Within r²SCAN with HSE06's shift, a-Hf0.7Te0.3Ox (remark: a learned potential made the glass) is found to have a computed Tauc bandgap Eg of 4.01 eV and an index of refraction at 633 nm of 2.082.

a-Hf0.75Nb0.25O2.12 was studied in r²SCAN with HSE06's shift (remark: a learned potential made the glass), where its computed Tauc bandgap Eg equals 4.16 eV and its index of refraction at 633 nm equals 2.180.